DFT results

Q: What does PBE0-D3(BJ)/SMD//B3LYP-D4 give for the aqueous oxidation of the Ge-H bond of Ge(SiH3)2F-H (a cluster model of SiGe) by H2O2 (3 further explicit waters, etchant at 1 mol/L, multistep oxidation) (remark: this method missed its lab check; ωB97M-V's barriers for Ge and SiGe are far above those from measured etch rates)?
A: The Gibbs energy barrier at 25 °C (largest rise from the reactants or any minimum reached first) is 128.9 kJ/mol and the log10 of the Eyring rate per bond in s⁻¹ (25 °C, 1 mol/L of etchant) is -9.8.

Task: estimate the r²SCAN on r²SCAN+rVV10 geometries result for a C atom (bonded to 3 H and C) of intact adsorbed acetic acid on clean W(110) (0.88 nm⁻² coverage) (remark: at best metastable, as a reacted form is lower).
Answer: Bader charge of C (ground state) -0.04 e, Bader charge of C (with the core hole, counting its charge) -1.12 e and adsorbate's gain of Bader electrons with the core hole (which overstates the charge transfer) 0.45

Q: What does r²SCAN on HSE06 geometries give for a substitutional N impurity (N(Ge)) in Ge (at the measured lattice, charge 0, spin 1/2, about C3v symmetry, nucleus: Ge with 4 Ge at 2.45 to 2.46 Å, 8.26 Å from the atom with the most spin, mean of 6 alike) (remark: probably depends on the cell's size; sensitive to the k-mesh)?
A: The net spin on the atom (in its Voronoi cell) is 0.006 electrons.

Task: estimate the r²SCAN result for YZn₁₂ [No. 139] (r2SCAN-relaxed structure).
Answer: product ρλ of resistivity and mean free path (constant mean free path, along a) 20.0 ×10⁻¹⁶ Ω m², product ρλ of resistivity and mean free path (constant mean free path, along c) 11.1 ×10⁻¹⁶ Ω m² and product ρλ of resistivity and mean free path (constant mean free path, from the conductivity's mean over directions) 15.8 ×10⁻¹⁶ Ω m²

Q: What does ωB97M-V//r²SCAN+rVV10 with a CCSD(T) cluster correction give for the reaction Cl* + H* → HCl(g) (recombinative desorption) with one atom from each of two neighbouring top atoms that aren't dimerised (GeH-Cl and GeH-H) on otherwise hydrogen-terminated Si(001) 2x1 surface (2.36 nm² surface cell) (remark: r2SCAN+rVV10 missed its lab check on barriers; a higher saddle may lie on the way; a lower path may exist; the surface rearranged as it relaxed)?
A: The activation barrier is 1.94 eV and the reverse barrier (from the adsorbed products) is 1.69 eV.

Task: estimate the HSE result for In on Sr's site in Aurivillius-phase SrBi2Ta2O9 [Cmc21] (remark: this method missed its lab check).
Answer: highest stable charge 1 e and lowest stable charge -1 e

Q: What does r²SCAN give for polar orthorhombic (Pca21) ZrO2 ((011) film at -1% biaxial strain) (remark: not checked against measurements)?
A: The mean static permittivity (at fixed strain) is 25.0, the static permittivity normal to the film (at fixed strain) is 27.1, the mean optical permittivity is 5.05, the static permittivity along the long axis a (at fixed strain) is 21.2, the static permittivity along b (at fixed strain) is 27.2 and the static permittivity along the polar axis c (at fixed strain) is 26.7.

Task: estimate the r²SCAN result for an O atom (bonded to 1 Ga and 2 Zn; 2.02 Å from the defect) at interstitial H (charge +1; as a hydroxyl; nearest metals Zn at 2.6 Å, Ga at 2.7 Å, In at 2.7 Å, Zn at 2.7 Å and Zn at 2.8 Å) in amorphous InGaZnO₄ cooled from the melt at 270 K/ps (remark: not checked against measurements; a learned potential made the glass; without the cell's charged background, about 0.2 eV higher per unit of positive charge; with the core hole its sign may differ).
Answer: initial-state O 1s binding-energy shift (relative to its element's mean in the defect-free film) 0.12 eV and initial-state O 1s binding-energy shift (relative to the same atom without the defect) 0.28 eV

Q: What does r²SCAN-D4/SMD//B3LYP-D4 give for the rupture of the Si–Br bond in SiH₃-Br on reaction with F⁻ in aqueous medium (3 additional explicit water molecules, 1 M etchant, associative mechanism) (remark: this method missed its lab check; no saddle was found, so a constrained structure stands in for it)?
A: The Gibbs energy of the second transition state relative to the separated reactants (Si-Br breaks, 25 °C) is -16.2 kJ/mol.

Task: estimate the r²SCAN+rVV10//rev-vdW-DF2 result for MoI₂(ads) on Mo₅Si₃(110) with Si termination (remark: the same calculation in rev-vdW-DF2 missed its lab check).
Answer: formation energy (against Mo(s), HI(g) and H2(g)) -3.82 eV

Task: estimate the transition-state theory on optB88-vdW//r²SCAN+rVV10 (no better than guessing on published processes) result for the initial uptake of tricarbonyl(trimethylenemethane)ruthenium with no inhibitor on Ru(0001), with a quarter layer of O in hcp hollows (2×2) versus amorphous SiO2 with 4.1 OH per nm² (partial pressure of the precursor: 10 Pa) (remark: r2SCAN+rVV10 missed its lab check on sticking probabilities; first steps on ideal surfaces, not a film's selectivity; one patch of a glass that a learned potential made; the limits are for a further step that takes 1 s or no time; the reference surface relaxed to a lower form; the slab has a lower form; this approach missed its lab check on selectivity; uptake on O-covered Ru may be too high).
Answer: lower limit of log10 of the uptake rate on O-covered Ru over that on SiO2 (250 °C) 4.7, lower limit of log10 of the uptake rate on O-covered Ru over that on SiO2 (350 °C) 4.8, upper limit of log10 of the uptake rate on O-covered Ru over that on SiO2 (250 °C) 6.9 and upper limit of log10 of the uptake rate on O-covered Ru over that on SiO2 (350 °C) 8.7

Q: What does GGA-PBEsol give for vacancy-compensated Fe-doped HfO₂ (monoclinic, P21/c) with 18.8% Fe on cation sites and 4.69% vacancies on O sites (0 GPa, Hf₂₆Fe₆O₆₁ quasirandom supercell, single configuration) (remark: not checked against measurements)?
A: The shortest edge of the pseudocubic cell is 5.095 Å, the middle edge of the pseudocubic cell is 5.118 Å and the longest edge of the pseudocubic cell is 5.265 Å.

Task: estimate the rev-vdW-DF2 result for CH₃C(C)CH* dissociation into CH₃CC* and CH* on Ru(101̄1).
Answer: C-C distance in the transition state (breaking bond) 1.84 Å, magnitude of the transition state's imaginary frequency (rigid slab) 349 cm-1, net Bader charge on the adsorbate in the transition state -1.04 e and zero-point correction to the forward barrier -0.07 eV

Q: What does harmonic transition-state theory on r²SCAN+rVV10//rev-vdW-DF2 give for the bond scission of adsorbed Al(CH₃)₂Cl that gives Al(CH₃)₂* and Cl* on copper (111) (remark: the same calculation in rev-vdW-DF2 missed its lab check on barriers)?
A: The log10 of the forward rate constant in s⁻¹ (200 °C) is 11.1, the log10 of the forward rate constant in s⁻¹ (300 °C) is 11.5, the log10 of the forward rate constant in s⁻¹ (400 °C) is 11.8, the log10 of the backward rate constant in s⁻¹ (300 °C, per site at unit coverages) is 11.7 and the log10 of the reaction probability per collision from the gas (300 °C) is 0.0.

Task: estimate the r²SCAN result for diffusion of the Ru self-interstitial along the coincidence interface of RuAl(110) with Ta-terminated WC-type TaN(0001) (surface cell ratio 6:10, misorientation 24.7°, ε1 = 1.6% and ε2 = -0.5% in TaN) (remark: this method missed its lab check; an idealized interface).
Answer: migration barrier (along [001]) 1.21 eV, migration barrier (along [1-10]) 1.21 eV, migration barrier in the easiest direction minus the bulk's 1.14 eV and migration barrier in the easiest direction minus the bulk's, plus the segregation energy -0.17 eV

Task: estimate the RPBE//rev-vdW-DF2 result for CHCCHCHC on Al-terminated γ-TiAl(110) (remark: the same calculation in rev-vdW-DF2 missed its lab check).
Answer: formation energy (against CH4(g) and H2(g)) 6.93 eV

Task: estimate the dielectric-dependent range-separated hybrid r²SCAN result for a vacancy of P in free-standing monolayer phosphorene (remark: a charge is only barely stable).
Answer: most stable charge with Fermi level in mid gap 0.00 e, highest stable charge 1 e and lowest stable charge -1 e

Task: estimate the rev-vdW-DF2 result for dissociation of adsorbed SiCl₄ into SiCl₃* and Cl* on Si-terminated CoSi₂(111).
Answer: Si-Cl distance in the transition state (breaking bond) 2.25 Å, magnitude of the transition state's imaginary frequency (rigid slab) 129 cm-1, net Bader charge on the adsorbate in the transition state -0.22 e and zero-point correction to the forward barrier -0.03 eV

Q: What does harmonic transition-state theory on rev-vdW-DF2 give for the reaction Ti(CH3CH(CH3)O)3(NH)* → Ti(CH3CH(CH3)O)3N* + H* on N/Ti-terminated TiN(100) (remark: this method missed its lab check on barriers)?
A: The log10 of the forward rate constant in s⁻¹ (200 °C) is -1.7, the log10 of the forward rate constant in s⁻¹ (300 °C) is 0.8, the log10 of the forward rate constant in s⁻¹ (400 °C) is 2.6 and the log10 of the backward rate constant in s⁻¹ (300 °C, per site at unit coverages) is 8.4.

Q: What does ωB97X-D3(BJ) give for gaseous BaF⁺ (singlet, cation of: barium monofluoride)?
A: The zero-point energy is 0.033 eV and the harmonic wavenumber is 540 cm-1.

Q: What does LAK on r²SCAN geometries give for an O atom (bonded to 3 Ga; to 4 Ga without the defect; 3.62 Å from the defect) at interstitial H (charge -1; as a hydroxyl; nearest metals Ga at 2.3 Å, Zn at 2.5 Å, Zn at 2.8 Å, Zn at 2.9 Å and Zn at 3.0 Å) in non-crystalline Ga-Zn oxide of metal composition Ga:Zn = 1:1 (remark: such values missed their lab check; a learned potential made the glass; metals trap two of the electrons, and in HSE06 such forms are almost never as stable as charge +1; includes a lasting rearrangement of the glass)?
A: The quadrupole coupling C_Q of ¹⁷O is 3.69 MHz.

Q: What does a collision-limit estimate on CCSD(T)//PBE0-D3(BJ) give for the gas-phase reaction MoBr5 → MoBr4 + Br (remark: not checked against measurements)?
A: The log10 of an upper bound on the high-pressure rate constant in s⁻¹ (200 °C) is 2.5, the log10 of an upper bound on the high-pressure rate constant in s⁻¹ (300 °C) is 4.8 and the log10 of an upper bound on the high-pressure rate constant in s⁻¹ (400 °C) is 6.4.

Task: estimate the r²SCAN result for CaAuSn [No. 44] (r2SCAN-relaxed structure, a < b < c).
Answer: mean Fermi velocity 6.48 ×10⁵ m/s

Task: estimate the r²SCAN result for cleavage on the (01-12) plane of AlN [P63mc] (wurtzite structure, a corrugated cut whose sides interlock by 0.61 Å, with N outermost on both sides) (remark: this cut was chosen for its relaxed work, and a flat one may break fewer bonds).
Answer: rigid separation energy (at a rigid opening of 1.05 Å) 5.151 J/m², rigid separation energy (at a rigid opening of 1.4 Å) 6.760 J/m², rigid separation energy (at a rigid opening of 1.9 Å) 7.918 J/m², rigid separation energy (at a rigid opening of 2.6 Å) 8.507 J/m² and rigid separation energy (at a rigid opening of 3.6 Å) 8.874 J/m²

Task: estimate the ωB97M-V//ωB97X-D3(BJ) result for anion bond dissociation (IBr⁻ → Br + I⁻, gas phase) (remark: not checked against measurements).
Answer: dissociation energy at 0 K 1.26 eV

Task: estimate the ωB97M-V/SMD//B3LYP-D4 result for the wet-etch step in which H₂PO₄⁻(aq) cleaves the Zn-O bond of Zn(OH)(H₂O)₂-OZn(OH)(H₂O)₂ (a cluster standing in for IGZO, ITO or another oxide of In, Ga, Zn or Sn) (with 3 extra explicit water molecules and 1 M etchant, route where the new group first attaches to the metal) (remark: this method missed its lab check; no saddle was found, so a constrained structure stands in for it; includes the metal's uptake of water; the metal may hold too few waters; forms with a further bridge, which can be much lower, were left out).
Answer: electronic energy of the second transition state relative to the separated reactants (Zn-O forms) -90.4 kJ/mol

Q: What does PBEsol + Boltzmann transport with a constant mean free path give for SrPd₅ [No. 191] (r2SCAN-relaxed structure) (remark: the same calculation in r2SCAN missed its lab check; the mean Hall coefficient's sign depends on the scattering that is assumed)?
A: The ordinary weak-field Hall coefficient at 295 K (negative if electron-like) (field along a) is 0.297 ×10⁻¹⁰ m³/C, the ordinary weak-field Hall coefficient at 295 K (negative if electron-like) (field along c) is 1.90 ×10⁻¹⁰ m³/C and the ordinary weak-field Hall coefficient at 295 K (negative if electron-like) (averaged over directions) is 0.830 ×10⁻¹⁰ m³/C.

Q: What does ωB97M(2)//PBE0-D3(BJ) give for the gas-phase reaction Al(CH2CHCH2)(N(CH3)2)2 → Al(N(CH3)2) + CH3N(CH3)CH2CHCH2 (remark: the same calculation in ωB97M-V missed its lab check on main-group barriers; the saddle lies below the separated products)?
A: The activation enthalpy at 298 K (one step) is 173.5 kJ/mol.

Q: What does PBEsol on rescaled r²SCAN geometries give for the H interstitial (Hᵢ) in RuSi [No. 221] (p(H₂) = 1 bar, compound formation neglected) (remark: not checked against measurements)?
A: The log10 of the solubility in H atoms per host atom (100 °C) is -25.3, the log10 of the solubility in H atoms per host atom (400 °C) is -15.2 and the log10 of the solubility in H atoms per host atom (800 °C) is -10.6.

Q: What does ωB97M-V//ωB97X-D3(BJ) give for the gas-phase dissociation RhCp(CO)(SMe2)⁻ → RhCp(CO)⁻ + Me2S (remark: not checked against measurements)?
A: The dissociation energy at 0 K is 0.22 eV.

Task: estimate the ωB97X-D3(BJ) result for gaseous TaF5(NHMe2)⁻ (doublet, anion of: (dimethylamine)pentafluorotantalum).
Answer: highest Hirshfeld spin population on one F atom 0.06 and Hirshfeld spin population on the dimethylamine ligand 0.04

Q: What does PBE0-D3(BJ) give for gaseous Si(NMe2)3(SH)?
A: The dipole moment is 1.84 D, the HOMO energy is -6.22 eV, the theoretical HOMO-LUMO gap is 5.92 eV, the zero-point energy is 680.5 kJ/mol, the standard entropy at 298 K is 535 J/(mol K) and the harmonic wavenumber of the strongest infrared band is 2984 cm-1.